DFT results

Ti substituting for Si at the asymmetric 82° grain boundary (-1 3 -2)/(-1 0 1) in C54 TiSi2 (lowest arrangement found, 2.48 antisite atoms per nm², with a the shortest axis and c the longest) was studied in LAK + Landauer transport (remark: the same calculation in r2SCAN missed its lab check on pure metals' clean boundaries), where its RA equals 1.90 fΩ m², its mean probability of electron backscattering into the (1̄ 3 2̄) grain for incidence from that grain equals 54.4 %, its mean probability of electron backscattering into the (1̄ 0 1) grain for incidence from that grain equals 55.5 % and its conductance per area from the Landauer formula equals 0.2888 ×10¹⁵ S/m².
the CsCl-type IrAl(110) / about 10 Å of melt-quenched TaN / CsCl-type IrAl(110) junction (the lowest in energy of 3 small samples, listed from the bottom up, close-packed rows parallel) was studied in r2SCAN + Landauer transport (remark: this method missed its lab check on sharp joins of pure metals; a learned potential made the glass), where its RA equals 16.8 fΩ m², its ⟨R⟩, average electron reflection probability equals 83.9 % and its conductance per area from the Landauer formula equals 0.04986 ×10¹⁵ S/m².
the Σ15 (5-12)[11-2] symmetric tilt grain boundary in fcc Cu was studied in LAK + Landauer transport (remark: the same calculation in r2SCAN missed its lab check), where its RA equals 0.132 fΩ m², its ⟨R⟩, average electron reflection probability equals 13.1 % and its conductance per area from the Landauer formula equals 0.9907 ×10¹⁵ S/m².
Within PBEsol + SOC + Landauer transport, the Σ55 (9-52)[11-2] symmetric tilt grain boundary in fcc Ir (remark: the same calculation in r2SCAN missed its lab check) is found to have a RA of 0.638 fΩ m², a ⟨R⟩, average electron reflection probability of 55.3 % and a conductance per area from the Landauer formula of 0.8663 ×10¹⁵ S/m².